At the ωB97M(2)//PBE0-D3(BJ) level, the gas-phase reaction [CuCl]2 → 2 CuCl (remark: not checked against measurements) shows an enthalpy of dissociation at 298 K of 224.7 kJ/mol. According to optB88-vdW//r²SCAN+rVV10, the reaction NH2* + butanal → N=C4H8* + H2O on AlN(0001) with a mixed 3:1 NH₂:NH₃ termination, one group on every top Al atom (slab cell with a surface area of 1.00 nm²) (remark: r2SCAN+rVV10 missed its lab check on barriers; a higher saddle may lie on the way; a lower path may exist; other bonds change too; the polar slab has an unscreened field) has an ETS − E(separated reactants) of 1.59 eV. At the r2SCAN level, Pb on Ta's site at the top of the slip by 1/2[1-11] on (110) in Ta in Im3̄m shows a QTAIM charge of Pb in the site adjacent to the fault plane of -0.90 e, a nearest-neighbour distance of Pb at the site closest to the fault plane of 2.932 Å, a lead Bader net charge away from the fault (bulk-like site) of -0.90 e, a Pb nearest-neighbour distance far from the fault plane of 2.965 Å and a relaxation volume at a bulk-like site far from the fault plane of 5.3 Å³. At the ωB97M-V//r²SCAN+rVV10 with a CCSD(T) cluster correction level, the reaction OH* + toluidine → C7H8N* + H2O (toluidine = p-toluidine) on amorphous SiO₂ with 4.1 OH per 100 Å² of surface (slab cell with a surface area of 1.45 nm²) (remark: not checked against measurements; one patch of a glass that a learned potential made; the slab has a lower form) shows a ΔE_rxn (separated reactants → adsorbed products) of -0.52 eV, a reaction energy to the fully separated products, referenced to the separated reactants of -0.04 eV and an E_des of the gaseous product of 0.48 eV. According to PBEsol, the Ru(0001)/Ti(0001) coincidence interface with a solute O atom (Γ = 1/1.01 atoms/nm², 16:13 interface supercell, twisted by 13.9°, Ti lattice strained 2.2% and 2.2%) (remark: the same calculation in r2SCAN missed its lab check; an idealized interface, with no sites tried inside the Ti; a lower structure may exist; the conductor would break within itself first) has a Rice-Wang change in work of separation per solute atom, solute on the Ti fracture surface (negative if embrittling) of -1.44 eV. At the PBEsol level, Zn-doped tetragonal (P42/nmc) HfO₂ with Zn on 9.38% of cation sites and compensating vacancies on 4.69% of O sites (fully relaxed, single Hf₂₉Zn₃O₆₁ SQS) (remark: not checked against measurements; the tetragonal cell is distorted, and is tetragonal only on average) shows a shortest pseudocubic lattice parameter of 5.062 Å, an intermediate axis length of the pseudocubic unit cell of 5.073 Å and a longest edge of the pseudocubic cell of 5.094 Å. According to r2SCAN, the B(Si) defect in 4H-SiC (4H, q = -1, Si site (4 × C at 1.89–1.90 Å)) (remark: such values missed their lab check; the frozen core may make Si's shifts 10 to 20% too large) has a mean initial-state Si 2p binding energy shift of 12 atoms at 3.0 Å from the defect centre, relative to the pristine crystal of -0.48 eV. According to harmonic transition-state theory on rev-vdW-DF2, decomposition of adsorbed Rh(CH₃)(CO)₂ to adsorbed Rh(CO)₂ and adsorbed CH₃ on the Rh(111) surface (remark: this method missed its lab check on barriers) has a decadic logarithm of the forward rate coefficient in s⁻¹ at 200 °C of 10.0, a decadic logarithm of the forward rate coefficient in s⁻¹ at 300 °C of 10.4, a decadic logarithm of the forward rate coefficient in s⁻¹ at 400 °C of 10.7 and a log₁₀(k_−1/s⁻¹), reverse step, per site with θ = 1 for each reacting adsorbate, T = 300 °C of 9.3. According to ωB97M-V//ωB97X-D3(BJ), the breakup of free Ru(CO)₄(NH₃)⁻ (a cluster of weakly interacting fragments) into the Ru(CO)₄⁻ anion and neutral NH₃ (remark: not checked against measurements) has a reaction energy for dissociation at 0 K of 0.19 eV. According to PBEsol on rescaled r²SCAN geometries, a free-standing 0.72 nm thick (100) film of AlNi in Pm3̄m (5 atomic planes, both outermost planes Al, [010] transport at 300 K) (remark: not checked against measurements; a slightly lower magnetic state may exist) has a width-normalised Sharvin conductance GSh/W of 11.7 G₀/nm, a specific ballistic conductance Gb/A of 1.26 ×10¹⁵ S/m², a bulk-normalized ballistic conductance per area of 1.27 and an electrical conductivity normalized to the bulk value for the same constant relaxation time of 1.14. According to harmonic transition-state theory on RPBE//rev-vdW-DF2, AlH–N(CH₃)₂ bond cleavage in adsorbed AlH(N(CH₃)₂), leaving AlH* and N(CH₃)₂*, on the Al/Sc-terminated (111) surface of Al₃Sc has a decadic logarithm of the forward rate coefficient in s⁻¹ at 200 °C of -3.0, a decadic logarithm of the forward rate coefficient in s⁻¹ at 300 °C of -0.3, a decadic logarithm of the forward rate coefficient in s⁻¹ at 400 °C of 1.7 and a log₁₀(k_−1/s⁻¹), reverse step, per site with θ = 1 for each reacting adsorbate, T = 300 °C of 2.8. At the optB88-vdW//rev-vdW-DF2 level, dissociation of adsorbed CHNH₂ into adsorbed CHNH and an adsorbed H atom on Al-terminated γ-TiAl(110) (remark: not checked against measurements) shows a reaction energy for separately adsorbed reactants and products of -0.71 eV. At the PBE0-D3(BJ) level, the gas-phase reaction TiCp(NMe2)3 + H2 → TiH(NMe2)3 + CpH (remark: not checked against measurements) shows a HTS − ΣH(separated reactants) at 298 K, one step of 177.7 kJ/mol and a ΔS^‡ of the elementary step at 298 K and 1 bar, vs. separated reactants of -107 J/(mol K). According to r²SCAN + SOC + Boltzmann transport, Pd2In3 in P-3m1 (remark: the same calculation in r2SCAN missed its lab check) has a ρph along the a axis at 295 K of 7.81 μΩ-cm, a phonon-limited electrical resistivity along c at 295 K of 12.0 μΩ-cm and a directionally averaged electron-phonon resistivity at 295 K of 8.84 μΩ-cm. At the optB88-vdW//rev-vdW-DF2 level, the reaction Ti(N(CH3)2)2* → Ti(CH3NCH2)(N(CH3)2)* + H* on Si-terminated C49-TiSi2(021) (axes a < c < b) (remark: the same calculation in rev-vdW-DF2 missed its lab check; the barrier may be too low, as DFT didn't follow the whole path) shows an activation barrier relative to the adsorbed reactant of 0.94 eV. According to PBEsol on r²SCAN+rVV10 geometries, a TiC(001)/P4mm-KNbO₃(001)/TiC(001) capacitor under short-circuit boundary conditions (17 cation planes thick, ending in KO, rock-salt TiC strained to fit the film, abrupt single-domain model) (remark: the same calculation in HSE06 missed its lab check; the electrode is strained by up to 8.1%; sensitive to the k-mesh; carriers spilled into the film in r2SCAN+rVV10, so barriers and fields reflect a pinned band edge, not the interface) has a φBn at the interface where P points from the electrode into the film of 0.14 eV, an n-type Schottky barrier with polarisation pointing towards the interface of -0.49 eV, a Schottky barrier for holes ΦBp (P away from the contact) of 1.40 eV and a hole injection barrier at the electrode to which the polarization points of 2.03 eV.